When a neutral vacant Sc site (VSc) (14-fold site) in Sc4PdGa3 in P4/mmm (periodic cell with 32 atoms) is calculated with HSE06, the DOS within ~0.4 eV of EF is 0.406 states/eV per atom.

When BaZnTiSe4(100) in P4/nbm (12.2 Å thick) is calculated with r²SCAN+D3(BJ)+SOC (remark: doubtful: it includes the strain energy of another functional's geometry), the γ_surf is 0.3 J/m².

When Ca2BN2F(001) in Pnma (9.9 Å thick) is calculated with HSE06, the E_vac − E_VBM is 5.1 eV.

We ran PBEsol on a neutral Mn vacancy in MnWN2 in P63/mmc (32-atom cell, from the pure elements) and found that its formation energy E_f is -0.2 eV.